| Compound | Space group | System | Theory | Remark | EA [eV] |
|---|---|---|---|---|---|
| MnNiCl2Br2 | C2/m | sheet, 2 layers | rVV10 | - | 5.70 |
| HfSnO4 | Cmmm | (010) surface, 6.8 Å film | DFT-PBEsol | - | 4.91 |
| (010) ordered ScSbSe₀.₅Te₂.₅ surface | Cm, monoclinic | 8.0 Å film | hybrid DFT (HSE06) | doubtful: the step to a band edge, which was taken from another method's bands, may not hold here | 4.40 |
| (110) LaSO surface | Cmce, orthorhombic | 8.0 Å film | DFT (r2SCAN) | - | 1.61 |